Computed values

optB86b-vdW run on CuNH2 [Cmcm] finished: ρ_calc = 3.13 g/cm^3, decomposition energy ΔEd (compound minus competing phases) = 134 meV atom⁻¹